First-principles data

formula & space group & case & method & remark & result \\
\hline
gas-phase dissociative ionization e⁻ + PO(OMe) → P(OMe)⁺ + O + 2 e⁻ & - & - & CCSD(T)//ωB97X-D3(BJ) & not checked against measurements & reaction threshold energy from thermochemistry at 0 K 15.04 eV \\
gas-phase dissociation MoCpCl(CO)3 → MoCpCl(CO)2 + CO & - & - & PBE0-D3(BJ)//ωB97X-D3(BJ) & not checked against measurements; a ground state's spin is unsure & BDE at 0 K 1.38 eV \\
cubic BAs & F-43m & Ge on As's site, charge -1 & PBEsol & - & isotropic on-site force constant of Ge 18.2 eV/Å² \\
amorphous In-Ga-Zn oxide (In:Ga:Zn = 4:2:3) & - & O atom (bonded to 2 In, 1 Ga and 1 Zn; 3.32 Å from the defect) at interstitial H (charge -1; as a hydroxyl; nearest metals In at 2.3 Å, Zn at 2.5 Å, In at 2.6 Å, Zn at 2.8 Å and In at 2.9 Å) & r2SCAN & such values missed their lab check; a learned potential made the glass; metals trap two of the electrons, and in HSE06 such forms are almost never as stable as charge +1; includes a lasting rearrangement of the glass & ¹⁷O quadrupole coupling constant (C_Q) -2.05 MHz; asymmetry ηQ of the quadrupole coupling tensor 0.89 \\
OH-terminated α-cristobalite SiO₂(101), 4.9 single SiOH/nm² & - & reaction O-H* + SiMe(OMe)3 → O-SiMe(OMe)2* + MeOH (first ligand exchange), lateral cell area of 1.63 nm² & ωB97M-V//r²SCAN+rVV10 & not checked against measurements & adsorption energy before reaction (negative if bound) -1.08 eV; E_rxn (separated products vs. separated reactants) -0.73 eV; reaction energy for the lowest-energy site found, between separated reactants and separated products -0.83 eV; E(adsorbed products) − E(separated reactants), before desorption -1.08 eV; energy cost of desorbing the gaseous product from the surface 0.35 eV \\
wurtzite GaN & P6₃mc & O–H complex (O_N–Hᵢ), most stable geometry for each charge state & HSE06 & the pair may not be bound; not checked against measurements & E_f(strained) − E_f(unstrained) for q = +2 at EF = E_VBM, hydrostatic ΔV/V0 = -1.5% 100 meV; E_f(strained) − E_f(unstrained) for q = +2 at EF = E_VBM, hydrostatic ΔV/V0 = +1.5% -101 meV; formation energy at -2% (001) biaxial strain relative to the unstrained crystal, charge state +2, Fermi level at the valence band maximum 296 meV; formation energy at +2% (001) biaxial strain relative to the unstrained crystal, charge state +2, Fermi level at the valence band maximum -68 meV; change in defect formation energy at -1% strain under uniaxial stress along [100] for charge state +2, most favorable orientation, Fermi level at the VBM 104 meV; change in defect formation energy at +1% strain under uniaxial stress along [100] for charge state +2, most favorable orientation, Fermi level at the VBM -12 meV \\
t-HfO₂ (110) slab in vacuum (P42/nmc, 6 cation layers) & - & 3.6 × 3.6 × 5.2 Å cell setting, -1.5% equibiaxial strain, adsorbate-free & r²SCAN+rVV10 & not checked against measurements; it may have no barrier to the lower form; only metastable & in-plane surface stress τ in the direction of the 4.97 Å cell vector (positive in tension) 4.99 N/m; diagonal component of the surface stress tensor perpendicular to the 4.97 Å lattice vector (tension taken as positive) 6.71 N/m; unsigned shear surface stress along the cell's 4.97 Å side 0.03 N/m \\
c-Si & - & B on a lattice site, most stable geometry for each charge state & HSE06 & - & one third of the trace of the isotropic elastic dipole tensor, Tr(P)/3, in the -1 charge state with the Fermi energy at the valence-band edge (positive if the defect expands the lattice) -11.2 eV \\
electron-impact dissociative attachment of CHClBr gas forming CHCl and Br⁻ & - & - & CCSD(T)//ωB97X-D3(BJ) & not checked against measurements; a ground state's spin is unsure; spin-contaminated & reaction threshold energy from thermochemistry at 0 K -0.35 eV \\
gaseous NiMe2⁻ & - & doublet, anion of: dimethylnickel & ωB97X-D3(BJ) & - & zero-point energy 1.827 eV \\
non-crystalline Si₃N₄ with 4.3 surface NH₂ and 4.3 surface NH per square nanometer & - & RuO4 adsorbed on a full inhibitor layer of methanesulfonic acid (bound by MeSO3H + NH2* → CH3SO3* + NH3; 3.4 per nm²), slab cell with a surface area of 1.16 nm² & transition-state theory on r²SCAN+rVV10 & not checked against measurements; one patch of a glass that a learned potential made; the slab has a lower form; with estimated vibrations & Arrhenius activation energy for molecular desorption (250 °C) 0.52 eV; base-10 logarithm of the Arrhenius A factor for non-dissociative desorption in s⁻¹ at 250 °C 15.4; log10 of the rate constant for non-dissociative desorption in s⁻¹ at 150 °C 9.2; log10 of the rate constant for non-dissociative desorption in s⁻¹ at 250 °C 10.4; log10 of the rate constant for non-dissociative desorption in s⁻¹ at 350 °C 11.2 \\
Si₀.₅Ge₀.₅(100) (2×1) reconstruction with one F on each atom of the dimers & - & etch step (*Si)2(*SiF)GeF → the surface without it + GeF2(g) (GeF2 leaving, with its neighbour's F), starting geometry around one Ge atom: Ge-F bond of 1.74 Å, Ge-Si bonds of 2.40, 2.41 and 2.46 Å, in a cell of 1.22 nm² & rev-vdW-DF2//r²SCAN+rVV10 & r2SCAN+rVV10 missed its lab check on barriers; for the first to leave a perfect terrace; one random arrangement of the alloy; other bonds change too; the products lie above the transition state; the saddle covers only part of the step & Ea,overall (largest rise from any state to a later one, incl. desorption) 3.37 eV \\
the product complex of the gas-phase ligand exchange Ir(acac)(CO)2 + AlCl3 → IrCl(CO)2 + Al(acac)Cl2 & - & singlet; acac: acetylacetonate & ωB97X-D3(BJ) & - & Al-O bond distance (bond that forms during the reaction) 1.82 Å; MBO(Al–O) for the bond formed during the reaction 1.52 \\
aqueous oxidation of the Si-H bond of Si(OSiH3)3-H (a cluster model of silicon's native oxide) by H2O2 with HCl & - & 3 extra explicit H2O, preassociated etchant at 1 mol/L, multistep oxidation & r²SCAN-D4/SMD//B3LYP-D4 & this method missed its lab check & Gibbs free energy barrier at 25 °C (largest rise from the reactants or any preceding minimum) 85.1 kJ mol⁻¹; log10 of the Eyring rate constant per bond (s⁻¹) at 25 °C and 1 M preassociated etchant -2.1 \\
gaseous IrCl(CO)2 & - & name: dicarbonylchloroiridium & ωB97M-V//ωB97X-D3(BJ) & not checked against measurements & vertical IP 9.50 eV; adiabatic ionization energy 9.26 eV; vertical electron affinity (VEA) 1.56 eV; adiabatic electron affinity (EA_a) 2.02 eV; vertical detachment energy (VDE) of the anion 2.56 eV \\
ZB InP & - & vacant In site, charge -1, spin 1, about C2v symmetry, nucleus: P with 4 In at 2.56 to 2.57 Å, 4.08 Å from the atom with the most spin, mean of 2 alike & r²SCAN on HSE06 geometries & a lower, rearranged state exists; the ground state is unsure; the isotropic part lacks core polarization & ³¹P Fermi contact hyperfine constant 17.9 MHz; dipolar ³¹P hyperfine coupling T (A∥ = A_iso + 2T) 8.03 MHz \\
clean Si(001)-2×1 with a single Sn atom at the nearest non-bonded equivalent surface site & - & reaction AsH3(g) → AsH2* + H* (dissociative adsorption) at the two atoms of one dimer (bare Si and bare Si), lateral cell area of 2.36 nm² & HSE06-D3(BJ)//r²SCAN+rVV10 & r2SCAN+rVV10 missed its lab check on barriers & ETS − E(separated reactants) -0.51 eV; reverse barrier 2.05 eV \\
gaseous PtOBr⁻ & - & anion of: bromooxoplatinum & ωB97M-V//ωB97X-D3(BJ) & - & 2S+1 (ground state) 3 \\
freestanding (010)-oriented nonpolar Pbcn ZrO₂ thin film with a thickness of 6 cation layers & - & hkl relative to a 5.0 Å × 5.6 Å × 5.2 Å cell, unpassivated & r²SCAN+rVV10 & this method missed its lab check; the Pbcn crystal isn't quite a minimum; the film left that phase as it relaxed, and what it became depends on the search & percent change in the distance between cation planes 1 and 2 with respect to the bulk (counting inward from each surface and averaging the two) -5.9 %; percent change in the distance between cation planes 2 and 3 with respect to the bulk (counting inward from each surface and averaging the two) -6.5 %; percent change in the distance between cation planes 3 and 4 with respect to the bulk (counting inward from each surface and averaging the two) -6.8 % \\
W_3 cluster on an h-BN monolayer & - & most stable cluster geometry obtained, surface reaction not included & r²SCAN+rVV10 & this method missed its lab check & energy gain per atom on clustering of isolated adatoms (positive if clustering is favourable) 2.96 eV; E_detach (one atom to an isolated adatom) 5.02 eV; excess energy per atom relative to the bulk metal 5.06 eV; mean adsorption energy per atom relative to free atoms (positive = exothermic) 3.29 eV \\
La3TlC & Pm-3m & r2SCAN structure & LAK + Boltzmann transport with a constant relaxation time & the same calculation in r2SCAN missed its lab check on Hall coefficients for a constant mean free path & ordinary RH (295 K, B → 0) 15.6 ×10⁻¹⁰ m³/C \\
Mg and Hf co-doped wurtzite AlN (16.7% and 16.7% of cation sites, respectively) & - & zero stress, single Al₃₂Mg₈Hf₈N₄₈ SQS, monodomain state & LDA & not checked against measurements & piezoelectric constant e33 2.58 C/m²; piezoelectric constant e31 -0.73 C/m²; piezoelectric constant e15 -0.32 C/m²; piezoelectric modulus e31,f of a laterally clamped film -2.25 C/m² \\
gas-phase reaction [Li(OEt)]2 → 2 Li(OEt) & - & - & a collision-limit estimate on CCSD(T)//PBE0-D3(BJ) & not checked against measurements & log10 of the upper-bound first-order rate constant (s⁻¹) in the high-pressure limit at 200 °C -8.0; log10 of the upper-bound first-order rate constant (s⁻¹) in the high-pressure limit at 300 °C -3.3; log10 of the upper-bound first-order rate constant (s⁻¹) in the high-pressure limit at 400 °C 0.0 \\
an adatom of Pt on free-standing monolayer 2H-MoTe2 & - & - & r²SCAN+rVV10 & the same atoms are lower as another defect; not checked against measurements & formation energy of the neutral defect relative to bulk fcc Pt 2.47 eV \\